Computed values

We ran TASK on interstitial O atom in the vicinity of the a-SiO2/a-InGaZnO4 interface (on the a-SiO2 side, 1.6 Å from interface 2, bonds: 2 O at charge +2, 2 Si at charge -2) (remark: one site in one model; shallow levels aren't counted; the defect moves or rebonds away from this site) and found that its preferred charge state for a Fermi level at the valence band top of amorphous InGaZnO4 is 0.00 e and its charge state of lowest formation energy at the conduction band minimum of amorphous InGaZnO4 is -2 e.
We ran HISS on an O vacancy near the interface of amorphous Al2O3 on amorphous InGaZnO4 (2.5 Å into the amorphous InGaZnO4 from interface 2, at a site bonded to 1 Ga + 2 In + 1 Zn) (remark: one site in one model; shallow levels aren't counted; a nearby site is lower; a lower state of another sort isn't counted; a lower structure may be missing) and found that its preferred charge state for a Fermi level at the valence band top of amorphous InGaZnO4 is 2 e and its charge state of lowest formation energy at the conduction band minimum of amorphous InGaZnO4 is 0.00 e.